DFT results

With HISS, we obtain for a nitrogen-on-oxygen substitution (N_O) in hexagonal La2O3 (μ_tot(q = 0) = 1 μB, μ_tot(q = -1) = 0 μB) a generalised configuration coordinate offset ΔQ between the 0 and -1 charge states of 2.85 amu^½ Å and a largest single-atom relaxation between charge states 0 and -1 of 0.08 Å.
With r²SCAN, we obtain for silver diffusion via vacancies in Al1 Os1 (Pm-3m, no. 221) (substitutional on the Al site, paired with an Al vacancy, chemical potentials limited by the elemental phases or spontaneous vacancy formation, competing compounds neglected) (remark: this method missed its lab check; an upper bound; diffusion in real samples may be far faster) a diffusion activation energy at the equilibrium vacancy concentration under Os-rich conditions of 4.84 eV and a diffusion activation energy at the equilibrium vacancy concentration under Al-rich conditions of 5.73 eV.
With GGA-PBEsol, we obtain for randomly placed I atoms on Ir sites in Ir (Fm-3m, no. 225) (N_defects/N_sites = 2.9/100) a smallest nearest-neighbour separation between iodine atoms of 3.07 Å, a minimum I–Ir nearest-neighbor distance of 2.60 Å and a smallest nearest-neighbour separation between iridium atoms of 2.62 Å.
With HSE06 ΔSCF on r2SCAN geometries, we obtain for the nitrogen–vacancy complex (N_O–V_Al) in rhombohedral perovskite LaAlO3 (charge +2, atom: Al with 5 O at 1.78 to 1.88 Å, 3.6 Å from the defect) (remark: such values missed their lab check, which had only other elements) an E_B(Al 2p) − E_B(Al 2p, perfect crystal) of 0.47 eV.
Calculations on a lead-on-zirconium substitution (Pb_Zr) in monoclinic ZrO2 (P2_1/c, no. 14) (μ_tot(q = -1) = 1 μB, μ_tot(q = -2) = 0 μB) with DD-r2SCAN (remark: one charge is never the lowest (negative U)) yield a charge-state transition level (−1/−2) referenced to the VBM of 3.27 eV and a charge-state transition level (−1/−2) under the CBM of 2.74 eV.
With GGA-PBEsol, we obtain for a 3-atom Re cluster on Mo(110) (lowest form found, unreacted with the surface) (remark: the same calculation in r2SCAN+rVV10 missed its lab check) an E_b = [n E_adatom/slab − E_cluster/slab − (n − 1) E_slab]/n of 0.23 eV, a detachment energy of one atom to an isolated adatom of 0.53 eV, a formation energy per atom relative to the bulk metal of 1.26 eV and a cohesive energy per atom of the adsorbed cluster, including its bonding to the surface, vs. free atoms (positive = bound) of 7.53 eV.
With r2SCAN-D4/SMD//B3LYP-D4, we obtain for the reaction of the F⁻ anion with Si(OH)2F–OSi(OH)3 (model compound for SiO2) that cleaves the Si–O linkage in water (2 additional explicit water molecules, 1 M etchant, associative mechanism) (remark: this method missed its lab check; the change with temperature is unreliable) a log10(k_Eyring/s⁻¹) per bond at 80 °C with 1 mol/L etchant of 4.1.
With r²SCAN, we obtain for an oxygen-on-tellurium substitution (O_Te) in Te1 Zn1 (charge q = 0, with off-site relaxation of O) an off-centre shift of oxygen relative to the lattice site of 0.51 Å.
Calculations on the reaction Ru(Me-amd)2(CO)2* → Ru(Me-amd)2(CO)* + CO* on Al-terminated RuAl(100) precovered with 22.3 Ru per nm² (1.61 nm² cell, Me-amd: N,N'-dimethylacetamidinate) with optB88-vdW//rev-vdW-DF2 (remark: the same calculation in rev-vdW-DF2 missed its lab check on clean surfaces' barriers; the program warned about an electronic state; the search may have missed a lower arrangement of the layer) yield an E_TS − E(gas-phase reactant) of -6.25 eV.
Calculations on migration of the N atom deeper into Ru at its (10-10) surface (10.1 at./nm² of adsorbed N (7 per simulation cell), weakest-bound atom migrating from the shallower (≤ 2.15 Å) to the deeper (2.15–4.3 Å) subsurface region, most stable site in each, others as surface spectators) with rev-vdW-DF2 (remark: not checked against measurements; metastable, as a structure with another adatom moved lies lower; the saddle leads to a state with another adatom moved; not the effective barrier, as the route passes a lower minimum that would trap the atom) yield an E_TS − E_IS without zero-point energy of 2.13 eV.
With r2SCAN+rVV10, we obtain for a gain peak (mostly the antisymmetric N-H stretch of weakly hydrogen-bonded NH2 bonded to Hf and Si) in the infrared difference spectrum (after less before, reacting groups only, field normal to the surface, 20 cm-1 line width) of the step N-HfCl3* + N2H4 → N-HfCl2(NHNH2)* + HCl (earlier: HfCl4 binds at N-H and loses Cl as HCl) on (0001)-oriented β-Si3N4 with 6.0 NH2 and 6.0 NH surface species per nm² (1.5 nm² surface cell) (remark: such values missed their lab check in r2SCAN+rVV10; the product may have lower forms) a band position (harmonic approximation) of 3527 cm^-1.
Calculations on the reaction O-H* + Ga2Cl6 → O-Ga2Cl5* + HCl (first ligand exchange) on hydroxylated (0001) surface of α-Al2O3 with a bridging OH density of 15.3 nm⁻² (1.37 nm² supercell) with rev-vdW-DF2//r2SCAN+rVV10 (remark: r2SCAN+rVV10 missed its lab check on barriers; a barrierless path may exist; a higher saddle may lie on the way) yield a transition-state energy relative to the adsorbed state of 1.12 eV and a ΔE‡ measured from the infinitely separated reactants of -1.05 eV.
Calculations on an O atom (bonded to 4 In; 3.28 Å from the defect) at an O vacancy with one H 2.5 Å away (charge -1; as H on metal; the missing O was bonded to 2 In and 1 Ga; the metals nearest to the vacant site are In at 1.4 Å, Ga at 1.6 Å, In at 2.2 Å, In at 3.2 Å and In at 3.5 Å) in amorphous oxide with a metal composition of In:Ga:Zn = 10:1:1 with r²SCAN (remark: such values missed their lab check; a learned potential made the glass; metals trap two of the electrons, and in HSE06 such forms are almost never as stable as charge +1) yield an oxygen-17 quadrupolar coupling C_Q of 0.80 MHz and a η (EFG) of 0.02.
Calculations on the dissociation of adsorbed MoF5 into adsorbed MoF4 and F on Mo/Si-terminated tetragonal MoSi2(110) with r2SCAN+rVV10//rev-vdW-DF2 (remark: this method puts whole depositions too far uphill) yield a reaction energy with each species adsorbed separately of -0.61 eV.
Calculations on interstitial H near the interface of amorphous Al2O3 on amorphous Si3N4 (0.5 Å into the amorphous Al2O3 from interface 2, bonded to 1 O at charge +1, bonded to 2 Al at charge -1) with HSE (remark: one site in one model; the H stays a proton, with its electrons on the stack's own atoms; its depth differs with its charge; this method missed its lab check) yield an effective Hubbard correlation energy U of the defect at charge 0 of -1.24 eV.
Calculations on the surface reaction SiH3N(CH3)2(ads) → SiH2N(CH3)2(ads) + H(ads) on Ni/Si-terminated NiSi(111) initially covered with PF3 at 2.6 per nm² (supercell area of 1.16 nm²) with harmonic transition-state theory on rev-vdW-DF2 (remark: this method missed its lab check on clean surfaces' barriers; the layer rearranges into a higher form than its reference, and a lower one may exist; an adsorbed state may be short-lived; the saddle has no imaginary mode on a rigid slab; may be too fast, as any rise to the separated fragments isn't counted) yield a base-10 logarithm of the forward reaction rate constant in s⁻¹ at 200 °C of 8.0, a base-10 logarithm of the forward reaction rate constant in s⁻¹ at 300 °C of 8.8 and a base-10 logarithm of the forward reaction rate constant in s⁻¹ at 400 °C of 9.4.